Pd$_{2}$Co$_{5}$Fe (P3m1) by HSE12 (remark: doubtful: the cells may be in different spin or electronic states, so their differences needn't come from the stated change) → density of states within about 0.2 eV of the Fermi level 0.282 states/eV per atom, spin polarisation near the Fermi level -34.40 %, largest spin moment on one atom 3.378 μB
Ra4TeSH4 (Cmmm) by vdW-DF2 → mean electron mass 0.36 electron masses
NiCs$_{2}$Cl$_{5}$(1 0 0) (I4mm), 14.4-Å-thick slab by hybrid DFT (HSE06) → mean distance to the nearest neighbour 2.562 Å, distance between the film's outermost nuclei 14.00 Å, shortest distance between two atoms 2.197 Å
GaAlTeS (P3m1), Sb substituting for Te, 1 in 9 by r2SCAN+D3(BJ) → lattice constant a 3.810 Å, lattice constant c 8.251 Å, mean distance from the doped site to its 3 nearest neighbours 2.612 Å, change in volume per atom -0.384 %
In3BiTe4 (I4/mmm) by DFT (PBEsol) → elastic constant C33 68.50 GPa, elastic constant C44 8.60 GPa, Poisson's ratio (Hill average) 0.366, longitudinal speed of sound in a polycrystal 2.957 km/s, transverse speed of sound in a polycrystal 1.358 km/s, elastic Debye temperature 145.7 K
V6Au (R-3), (10-10) surface, 9.7 Å film by r2SCAN+D3(BJ)-ATM+SOC → work function 4.30 eV
VTe$_{4}$(1 0 0) (P4/mcc), 12.7-Å-thick slab by HISS+SOC (remark: doubtful: it includes the strain energy of another functional's geometry) → surface energy 0.11 J/m²
PtCo2NiGe4 (Pm) by DFT (r2SCAN) → volume 13.9 Å³ per atom
NaCl-type USb(0 0 1), 12.2-Å-thick slab by DFT (LDA) → work function 4.32 eV
Mn$_{4}$Pt$_{3}$Co$_{2}$ (C2/m) by DFT (r2SCAN) → density of states within about 0.4 eV of the Fermi level 0.766 states/eV per atom, spin polarisation near the Fermi level -7.81 %, largest spin moment on one atom 3.651 μB
Mo$_{2}$VTi$_{2}$ (R$\bar{3}$m) by HSEsol → calculated band gap 0.00 eV
CoFe$_{5}$Mn$_{2}$(1 0 0) (I4mm), 9.8-Å-thick slab by MEAM (force field) → surface energy 2.07 J/m²
HfSSe (C2/c) by HSE12s → calculated smallest direct gap 1.567 eV
TiZr$_{2}$Te$_{6}$, neutral Ti antisite on the Zr site in a sheet, calculated in a cell of 27 atoms by hybrid DFT (HSE06) (remark: doubtful) → work function 4.91 eV
Rh$_{4}$Ir$_{5}$(1 0 0) (I4/mmm), 4.0-Å-thick slab by HISS (remark: doubtful: it includes the strain energy of another functional's geometry) → surface energy 2.76 J/m²
Zn$_{2}$Hg$_{2}$MgSe$_{5}$ (I$\bar{4}$m2) by DFT (PBEsol) → mean electron mass 0.05 electron masses
SnPt$_{2}$MgSr (I$\bar{4}$m2) by optPBE-vdW → density of states within about 0.4 eV of the Fermi level 0.476 states/eV per atom
Co$_{5}$Mo(10$\bar{1}$0) (P$\bar{6}$2m), 7.5-Å-thick slab by DFT (LDA) → density of states within about 0.2 eV of the Fermi level 1.595 states/eV per atom, spin polarisation near the Fermi level -48.56 %, largest spin moment on one atom 1.412 μB
Al$_{3}$PdSr, (100)-cut slab, ≈13 Å thick, Al → Sn substitution at the outermost Al sites by WC → work function 3.59 eV
H$_{4}$MnPO$_{5}$F (P$\bar{1}$), neutral O vacancy (site 2 of 5), calculated in a cell of 24 atoms by hybrid DFT (HSE06) → calculated widest gap near the Fermi level 4.712 eV, calculated gap between filled and empty levels 4.712 eV, net spin moment of the cell 10 μB, largest spin moment on one atom 4.409 μB
NiCo$_{2}$La$_{6}$(10$\bar{1}$0) (P$\bar{3}$1m), 11.9-Å-thick slab by AM05 → work function 2.00 eV
Ge$_{2}$Si$_{5}$ (Cm), neutral Ge vacancy (site 2 of 4), supercell of 42 atoms, under silicon-rich conditions by PET-MAD-S 1.6 (machine-learned potential) → defect formation energy 3.22 eV
RhRuZrHf(1 1 0) (F$\bar{4}$3m), 9.1-Å-thick slab by hybrid DFT (HSE06) → density of states within about 0.2 eV of the Fermi level 0.380 states/eV per atom
Ni$_{3}$Rh$_{3}$Nb$_{2}$ (Pmmm), neutral Rh antisite on the Ni site (next to 4 Nb, 2 Ni and 6 Rh), calculated in a cell of 32 atoms by r2SCAN+rVV10 → density of states within about 0.4 eV of the Fermi level 0.610 states/eV per atom
AuSr$_{2}$P (R3m) by hybrid DFT (HSE06) → lattice constant a 4.450 Å, lattice constant c 22.72 Å, density 5.155 g/cm³, mean distance to the nearest neighbour 3.096 Å, mean distance from Sr to its 6 nearest neighbours 3.204 Å
PdRbCsSe$_{2}$(0 1 0) (Imm2), 7.6-Å-thick slab by HSE12 → electron affinity 2.15 eV
SnCoAc$_{2}$O$_{6}$ (C2/m), neutral Ac vacancy, calculated in a cell of 30 atoms by r2SCAN+rVV10 (remark: not the ground state) → net spin moment of the cell 12 μB, largest spin moment on one atom 3.014 μB
PdK$_{2}$F$_{4}$(1 1 0) (C2/m), 10.0-Å-thick slab by CHGNet 0.3.0+D3(BJ) (machine-learned potential) → surface energy 0.38 J/m²
HgCd$_{2}$SSe$_{2}$(1 0 0) (Cmc2$_{1}$), 12.8-Å-thick slab by HISS+SOC → calculated band gap 2.10 eV
CdInPSe, (11-20) film, about 8 Å thick (on the ordered crystal's own axes), with As for the outermost P by WC → electron affinity 3.98 eV
Al$_{2}$Pt$_{2}$Co$_{2}$NbTi (C222) by DFT (PBEsol) → volume 13.8 Å³ per atom
Na2AgCl3 (Immm), (100) surface, 7.9 Å film by mBEEF → ionization potential 6.03 eV